[r²SCAN] hexagonal AuSbZn [No. 186], (0001) biaxial strain, ε = +3%: average DOS within approximately ±0.2 eV of the Fermi level = 0.283 states/eV per atom
[HSE] monoclinic As₃Mg₂Ni₁₀P [No. 5], (010) biaxial strain, ε = +1.5%: average DOS within approximately ±0.4 eV of the Fermi level = 0.390 states/eV per atom, strain-induced change in total energy = 3.327 meV atom⁻¹, avg. in-plane stress (+ = tension) = 2.692 GPa
[BEEF-vdW] Mg2Si [Pnma], -1.6% uniaxial strain along [001]: average DOS within approximately ±0.4 eV of the Fermi level = 0.201 states/eV per atom, strain-induced change in total energy = 1.822 meV atom⁻¹, uniaxial stress (+ tensile, − compressive) = -1.920 GPa
[r²SCAN] monoclinic BaBi₄CaSr₂Zn₂ [No. 8], (001) biaxial strain, ε = -1.5%: strain-induced change in total energy = 2.954 meV atom⁻¹, avg. in-plane stress (+ = tension) = -0.888 GPa
[MACE-MPA-0 (machine-learned potential)] tetragonal Al₄V₅ [No. 139], (110) biaxial strain, ε = -1%: strain-induced change in total energy = 1.767 meV atom⁻¹, avg. in-plane stress (+ = tension) = -2.054 GPa
[GGA-PBEsol] tetragonal Au₅GePb [No. 123]: E_form = 0.0 eV/atom
[r²SCAN] tetragonal Co₂Fe₅Pd [No. 119], (001) biaxial strain, ε = +1.5%: average DOS within approximately ±0.2 eV of the Fermi level = 0.703 states/eV per atom, degree of spin polarisation around EF = -65.04 %, largest local spin magnetic moment μ_spin = 2.930 μ_B
[GGA-PBEsol] FeCo2Ni9 [P4/mmm], at 8 GPa: ΔV/V = -3.167 %
[HSE] MgMnCo2 [R-3m], on the lattice of MgMnRh2: calculated Eg = 0.0 eV
[vdW-DF2] triclinic C₁₀H₁₈Br₂N₄S₂Sn [No. 2], -1.2% uniaxial deformation along [010] (remark: doubtful: the cell's symmetry or starting geometry may have kept it from a lower structure): hole conductivity effective mass (directional harmonic mean) = 3.881 m₀
[HSE] NbGe2 [I4/mmm], +1.5% biaxial strain in the (001) plane: average DOS within approximately ±0.2 eV of the Fermi level = 0.264 states/eV per atom, ⟨vF⟩ = 8.298 10⁵ m/s, strain-induced change in total energy = 7.704 meV atom⁻¹, avg. in-plane stress (+ = tension) = 5.186 GPa
[rMS-RPBEl] rhombohedral Mg₃O₆Y₂ [No. 160]: calculated lowest direct band-gap energy E_dir = 2.621 eV